Computed values

HSE predicts that the MoCo₂ (101̄0) surface (#194) (4.0 Å slab) (remark: doubtful) has a vacuum work function of 3.95 eV.
HSE gives the Ti₃Te (111) surface (#221) (9.4 Å slab) a vacuum work function of 3.88 eV.
r²SCAN predicts that the ZrInAl₂ (100) surface (#119) (6.0 Å slab) has a vacuum work function of 4.17 eV.
r²SCAN predicts that the Ti₅In₂Sn (100) surface (#139) (4.1 Å slab) has a vacuum work function of 4.20 eV.
HSE gives the CaPtGe (001) surface (#14) (13.9 Å slab) a vacuum work function of 3.78 eV.
GGA-PBEsol gives the Ni₈P (110) surface (#139) (10.3 Å slab) a vacuum work function of 5.05 eV.
HSE03 gives the (11-20) surface of CoAl (P3m1) (6.7 Å film) a vacuum work function of 4.26 eV.
HSE predicts that the WRu₁₂ (001) surface (#204) (7.1 Å slab) has a vacuum work function of 4.83 eV.
HSE gives the SrMgPt₂Zn (100) surface (#119) (8.3 Å slab) a vacuum work function of 3.42 eV.
HSE predicts that the (001) surface of Ir2In5 (C2/c) (11.4 Å film) has a vacuum work function of 4.05 eV.
r²SCAN gives a (100)-cut slab of SrMgAg (slab thickness of about 8 Å, indexed in the ordered cell, Ag atoms nearest the surface replaced with Au) a vacuum work function of 3.42 eV.
LDA predicts that the ScRhCuAl (110) surface (#216) (13.1 Å slab) has a vacuum work function of 4.16 eV.
GGA-PBEsol predicts that I at the Se position (I_{Se}) (next to 1 Nb and 2 Se) in a sheet of NbSe₅ (substituted fraction x = 1/30) has a vacuum work function of 4.63 eV.
r²SCAN gives the Ag₂GaAl₆ (100) surface (#12) (8.5 Å slab) a vacuum work function of 4.10 eV.
TM predicts that a (100)-cut slab of Au₄Ag₅In (slab thickness of about 7 Å, indexed in the ordered cell, Ag atoms nearest the surface replaced with Pt) (remark: doubtful) has a vacuum work function of 4.97 eV.
mBEEF gives the VMo₂CrN₄ (112̄0) surface (#187) (4.1 Å slab) a vacuum work function of 4.07 eV.
r2SCAN+D4 predicts that the La₆P₅S (010) surface (#12) (12.6 Å slab) has a vacuum work function of 2.90 eV.
optB88-vdW gives the (010) surface of Ti2TaMo6 (C2/m) (6.6 Å film) a vacuum work function of 4.44 eV.
HSE gives the (11-20) surface of ScCo2ZnGe2 (P-3m1) (7.9 Å film) a vacuum work function of 4.40 eV.
GGA-PBEsol predicts that the (001) surface of Hf3CoGa3 (C2/m) (12.4 Å film) has a vacuum work function of 4.17 eV.
optPBE-vdW predicts that a (001)-cut slab of Y₃AlSe₂ (slab thickness of about 13 Å, indexed in the ordered cell, Y atoms nearest the surface replaced with La) (remark: doubtful) has a vacuum work function of 2.85 eV.
r²SCAN gives a nanosheet of TiSSe a vacuum work function of 5.53 eV.
v2-sregTM predicts that Pb at the Sb position (Pb_{Sb}) (3-fold site) in a sheet of Sc₂Sb₂Se₃Te₃ (12.5% Pb substitution) (remark: doubtful) has a vacuum work function of 5.09 eV.
GGA-PBEsol predicts that the (11-20) surface of Sc4IrCu2In (R-3m) (4.6 Å film) has a vacuum work function of 3.43 eV.
GGA-PBEsol predicts that the V₄MoPt₅ (110) surface (#123) (3.8 Å slab) has a vacuum work function of 4.76 eV.
LDA gives the BaMgAuAg (112̄0) surface (#160) (7.1 Å slab) a vacuum work function of 2.76 eV.
r²SCAN predicts that the (100) surface of Zr3SiN (Cmcm) (5.1 Å film) has a vacuum work function of 3.31 eV.
r²SCAN gives the TaMo₆ (112̄0) surface (#148) (5.9 Å slab) a vacuum work function of 4.24 eV.
LDA predicts that Cl at the Se position (Cl_{Se}) in a sheet of TeSe₂ (substituted fraction x = 1/24) (remark: doubtful) has a vacuum work function of 4.90 eV.
GGA-PBEsol predicts that the (100) surface of AgCu3 (P4/nmm) (5.5 Å film) has a vacuum work function of 4.54 eV.
r2SCAN+D3(BJ)-ATM predicts that the (110) surface of PdAu2Sn4 (C2/m) (7.8 Å film) has a vacuum work function of 4.38 eV.
SCAN+rVV10 predicts that the ScPt₂Zn (100) surface (#119) (3.8 Å slab) has a vacuum work function of 3.63 eV.